compound  space group  system  method  remark  result
As3 Sn1 Zn2  Cc  (010) facet, slab thickness = 6.1 Å  DFT (PBEsol)  -  density of states within about 0.2 eV of the Fermi level 0.786 states/eV per atom
Ga1 In1 Sr1 Zn2  I4mm  (100) facet, slab thickness = 8.8 Å  r2SCAN+SOC  -  density of states within about 0.2 eV of the Fermi level 0.434 states/eV per atom
In4 Sc4 Y5  I4/m  (101) facet, slab thickness = 8.8 Å  r2SCAN+D3(BJ)  -  density of states within about 0.2 eV of the Fermi level 1.308 states/eV per atom
Cr1 In1 O2  R3̄m  -  MVS  doubtful  density of states within about 0.2 eV of the Fermi level 0.002 states/eV per atom
Pd2 Rh1 Sn3 Y3  P6̄2m  (101̄0) facet, slab thickness = 13.0 Å  r2SCAN meta-GGA  -  density of states within about 0.2 eV of the Fermi level 0.506 states/eV per atom
Hf3 In1 Ti2  Cmmm  -  DFT (PBEsol)  -  density of states within about 0.2 eV of the Fermi level 1.220 states/eV per atom; shear modulus (Hill average) 45.81 GPa; Young's modulus (Hill average) 120.8 GPa; Poisson's ratio (Hill average) 0.319; longitudinal speed of sound in a polycrystal 4.053 km/s; transverse speed of sound in a polycrystal 2.092 km/s
tetratantalum hafnium pentacarbide (HfTa₄C₅)  I4/m  (100) facet, slab thickness = 10.6 Å  HSE06 hybrid DFT  -  density of states within about 0.2 eV of the Fermi level 0.263 states/eV per atom
germanium dioxide (GeO₂)  -  slab cut parallel to the (001) plane, t ≈ 10 Å, outermost O atoms replaced with Se  DFT (PBEsol)  -  density of states within about 0.2 eV of the Fermi level 0.078 states/eV per atom
Cu5 Ru1  C2/m  (100) facet, slab thickness = 15.4 Å  rMS-RPBEl  -  density of states within about 0.2 eV of the Fermi level 0.557 states/eV per atom
Nb1 Se1 Ti1  P4/nmm  two-dimensional crystal, 2-layer stack  DFT-LDA  -  density of states within about 0.2 eV of the Fermi level 0.604 states/eV per atom
CsCl-type LuCd  Pm-3m  (110) surface, 15.3 Å film  WC  -  density of states within about 0.2 eV of the Fermi level 0.990 states/eV per atom
Hf3 Ir2 Mn1  P4/mmm  -  r2SCAN+rVV10  -  density of states within about 0.2 eV of the Fermi level 0.382 states/eV per atom
Co2AlGe2  P-3m1  (0001) surface, 9.4 Å film  DFT-LDA  -  density of states within about 0.2 eV of the Fermi level 0.441 states/eV per atom
Co1 Fe2 Ni2 Pt1  P4mm  (110) facet, slab thickness = 5.5 Å  HISS  -  density of states within about 0.2 eV of the Fermi level 0.223 states/eV per atom; largest spin moment on one atom 3.373 μB
C4 Nb1 Zr4  I4/m  (001) facet, slab thickness = 4.7 Å  HSE12s  -  density of states within about 0.2 eV of the Fermi level 0.500 states/eV per atom
Al1 Ga2 Rh4 Y1  R3̄m  (101̄0) facet, slab thickness = 6.2 Å  HSE12s  -  density of states within about 0.2 eV of the Fermi level 0.360 states/eV per atom
Al1 Ca1 Zn1  Imm2  (100) facet, slab thickness = 6.8 Å  EV93  -  density of states within about 0.2 eV of the Fermi level 0.650 states/eV per atom
Co1 Ni2 Si5 W1  P3m1  -  DFT (PBEsol)  -  density of states within about 0.2 eV of the Fermi level 0.278 states/eV per atom; shear modulus (Hill average) 84.18 GPa; Young's modulus (Hill average) 219.2 GPa; elastic constant C11 293.6 GPa; elastic constant C12 131.2 GPa; elastic constant C13 123.8 GPa
Mg1 Pt1 Zr2  P4mm  (110) facet, slab thickness = 11.7 Å  r2SCAN+SOC  -  density of states within about 0.2 eV of the Fermi level 0.684 states/eV per atom
O1 Sc1 Ti1  P4/nmm  (110) facet, slab thickness = 8.9 Å  LDA+U  -  density of states within about 0.2 eV of the Fermi level 0.754 states/eV per atom
Ba1 Ge2 Mg2  -  slab cut parallel to the (100) plane, t ≈ 9 Å, outermost Mg atoms replaced with Cd  DFT (PBEsol)  -  density of states within about 0.2 eV of the Fermi level 0.369 states/eV per atom
C1 Cr1 Ga1 Ta1  P3̄m1  (112̄0) facet, slab thickness = 4.5 Å  r2SCAN+rVV10  -  density of states within about 0.2 eV of the Fermi level 0.482 states/eV per atom; spin polarisation near the Fermi level 25.84 %
diyttrium carbide (Y₂C)  Fd3̄m  (001) facet, slab thickness = 7.7 Å  r2SCAN meta-GGA  -  density of states within about 0.2 eV of the Fermi level 0.590 states/eV per atom
Ag7In3  C2/m  -  WC  -  density of states within about 0.2 eV of the Fermi level 0.275 states/eV per atom
Ba7 Ca1 Sr4  -  slab cut parallel to the (101̄0) plane, slab thickness of about 12 Å, indexed in the ordered cell, Ba atoms nearest the surface replaced with Eu  DFT (PBEsol)  -  density of states within about 0.2 eV of the Fermi level 1.607 states/eV per atom; spin polarisation near the Fermi level 13.89 %; largest spin moment on one atom 7.313 μB
Co1 Ir3  P6̄m2  (112̄0) facet, slab thickness = 8.1 Å  optB88-vdW  -  density of states within about 0.2 eV of the Fermi level 1.426 states/eV per atom; spin polarisation near the Fermi level -17.75 %; largest spin moment on one atom 1.712 μB
Ir1 Sr1 Zn2  P6₃/mmc  (101̄0) facet, slab thickness = 11.2 Å  r2SCAN+D3(BJ)  -  density of states within about 0.2 eV of the Fermi level 0.387 states/eV per atom
Ag1 Au1 Sc1 Y1  P4mm  (110) facet, slab thickness = 7.3 Å  r2SCAN meta-GGA  -  density of states within about 0.2 eV of the Fermi level 0.879 states/eV per atom
Ga1 In1 La2  P4/mmm  (110) facet, slab thickness = 5.4 Å  HSE06 hybrid DFT  doubtful  density of states within about 0.2 eV of the Fermi level 0.490 states/eV per atom
Ni2 V3  I4/mmm  (110) facet, slab thickness = 7.0 Å  rMS-RPBEl  -  density of states within about 0.2 eV of the Fermi level 1.426 states/eV per atom
Zr4AgZn  P4/mmm  (110) surface, 4.6 Å film  BEEF-vdW  -  density of states within about 0.2 eV of the Fermi level 1.429 states/eV per atom
WCo5  P-62m  (10-10) surface, 11.3 Å film  GAM  -  density of states within about 0.2 eV of the Fermi level 1.244 states/eV per atom; spin polarisation near the Fermi level -41.45 %; largest spin moment on one atom 1.676 μB